DFT results

## SrTl$_{2}$O$_{2}$ in R-3m, 2D form, 1 ML
LDA results
electron affinity: 3.16 eV

## CsIO3 in Pmn21, (100) surface, 13.1 Å film
HSE12s results
electron affinity: 2.12 eV

## Al$_{2}$MoO$_{6}$ (100) surface in P4$_{2}$/mnm, 9.0 Å thick film
MS1 results
electron affinity: 6.49 eV

## YI3 in R-3, sheet, 1 layer
r2SCAN+rVV10 results
electron affinity: 3.41 eV

## Pb$_{2}$SnS$_{3}$ (010) surface in Pmmn, 18.6 Å thick film
GGA-PBEsol results
electron affinity: 3.28 eV

## Fr$_{2}$NaAsBr$_{6}$ (110) surface in Fm-3m, 7.8 Å thick film
GGA-PBEsol results
electron affinity: 3.25 eV

## LaH$_{2}$Cl, neutral chlorine vacancy defect ($\mathrm{Vac_{Cl}}$) in a sheet, supercell size: 72 atoms
r2SCAN+D3(BJ) results
remark: doubtful
electron affinity: 3.77 eV

## CaMg$_{2}$S$_{3}$ (010) surface in Immm, 5.4 Å thick film
GGA-PBEsol results
electron affinity: 2.20 eV

## MgAl2GeO6 in C2/c, (110) surface, 12.5 Å film
HSE results
electron affinity: 3.93 eV

## InAl$_{3}$P$_{2}$As$_{2}$ (010) surface in Cm, 10.0 Å thick film
GGA-PBEsol results
electron affinity: 4.56 eV

## InGaS2Se in Cmc21, sheet, 2 layers
LDA results
electron affinity: 4.99 eV

## lithium oxide, (311) surface slab, thickness ≈ 14 Å
HSEsol results
electron affinity: 1.14 eV

## Nb$_{3}$SBr$_{7}$ in P3m1, 2D form, 2L
TASK results
remark: doubtful
electron affinity: 5.87 eV

## NaCuC$_{2}$ (110) surface in P4/mmm, 7.9 Å thick film
PBEsol+D3(BJ) results
electron affinity: 3.78 eV

## CdSnS$_{2}$ (11-20) surface in P6$_{3}$mc, 6.0 Å thick film
HSE results
electron affinity: 3.00 eV

## Sr$_{2}$CuGaO$_{3}$S (100) surface in P4/nmm, 9.6 Å thick film
HSE12 results
electron affinity: 2.30 eV

## GaAl3BAs5 in Imm2, (010) surface, 7.7 Å film
HSEsol results
electron affinity: 4.34 eV

## TlAu$_{3}$O$_{6}$ in C2/m, 2D form, 1 ML
LDA results
electron affinity: 5.17 eV

## scheelite lutetium orthovanadate (101) surface, 9.0 Å thick film
r²SCAN results
electron affinity: 3.10 eV

## PbZnTe2 in P3m1, sheet, 1 layer
rVV10 results
remark: doubtful
electron affinity: 4.51 eV

## MgZn$_{2}$SSe$_{2}$ (100) surface in I-4m2, 6.0 Å thick film
HSE03 results
electron affinity: 3.35 eV

## CuGeAsSe in R3m, (11-20) surface, 7.9 Å film
HSE results
electron affinity: 4.61 eV

## MgCdS$_{2}$, (010) surface slab, thickness of about 13 Å, with substitution of the outermost Mg by Zn
MS1 results
electron affinity: 4.79 eV

## gallium(II) sulfide in C2/m, 2D form, 2L
HSE06+D3(BJ) results
electron affinity: 3.29 eV

## K$_{2}$NaTiOF$_{5}$ (100) surface in I4mm, 5.9 Å thick film
r²SCAN results
electron affinity: 2.15 eV

## RbIn$_{4}$I$_{5}$ (110) surface in I4/m, 7.7 Å thick film
r2SCAN+SOC results
electron affinity: 2.68 eV

## Ga$_{2}$AlB$_{2}$P$_{5}$ (010) surface in Cm, 5.3 Å thick film
MS1 results
electron affinity: 5.22 eV

## TlCdFBr$_{2}$ in P2$_{1}$/m, 2D form, 2L
LDA results
electron affinity: 3.29 eV

## Ge$_{5}$Si (100) surface in P2$_{1}$/m, hydrogen-terminated film, 13.8 Å thick
optB88-vdW results
electron affinity: 3.43 eV

## platinum diselenide in R-3m, 2D form, 3L
r2SCAN+rVV10 results
electron affinity: 4.70 eV

## CsMnBiCl$_{6}$ (11-20) surface in P312, 3.4 Å thick film
AM05 results
electron affinity: 3.79 eV

## tetragonal zircon bismuth vanadate (100) surface in I4$_{1}$/amd, 11.0 Å thick film
LDA results
electron affinity: 5.22 eV